Simulation summary

## non-crystalline SiO2 with 4.1 surface OH groups per square nanometer, reaction [C2F3O2]* + Ru(tmm)(CO)3 → [C2F3O2]Ru(tmm)(CO)2* + CO (Ru(tmm)(CO)3 = tricarbonyl(trimethylenemethane)ruthenium) at a full inhibitor layer of CF3COOH (bound by CF3COOH + OH* → C2O2F3* + H2O; 3.4 per nm²), 1.45 nm² supercell
optB88-vdW//r2SCAN+rVV10 results
remark: not checked against measurements; an unconfirmed saddle; one patch of a glass that a learned potential made; the slab has a lower form
E_TS relative to the separated reactants: 1.05 eV
surface reaction barrier starting from the adsorbed state: 1.83 eV

## bare Mo(110) slab, reaction MoO2Cl2 → MoOCl2* + O* at a full inhibitor layer of butylphosphonic acid (bound by BuPO3H2 → PC4H10O3* + ½ H2; 5.9 per nm²), 1.54 nm² supercell
r2SCAN+rVV10 results
remark: not checked against measurements; a structure isn't fully relaxed; from a constrained structure, not a true saddle; its electronic state is in doubt; the inhibitors move aside, over an unknown barrier
E_TS relative to the separated reactants: 4.39 eV
transition-state destabilization by the inhibitor (positive if raised), inhibited minus uninhibited surface at their respective best sites: 9.55 eV